At the HSE06 level, the neutral indium self-interstitial in Zr6RuIn (R-3, No. 148) (supercell of 32 atoms) shows a density of electronic states g(E) within roughly 0.4 eV on either side of the Fermi level of 0.736 states/eV per atom.
According to SCAN, InGaS2 (I4/mcm, No. 140) has a density of electronic states g(E) within roughly 0.4 eV on either side of the Fermi level of 0.112 states/eV per atom.
At the MN15-L level, TiMoSe2Te2 (P3m1, No. 156) shows a density of electronic states g(E) within roughly 0.4 eV on either side of the Fermi level of 0.407 states/eV per atom.
According to LDA (VWN), tin incorporated on the vanadium sublattice in TiVMo6 (P4/mmm, No. 123) (substituted fraction x = 1/4) has a density of electronic states g(E) within roughly 0.4 eV on either side of the Fermi level of 0.739 states/eV per atom.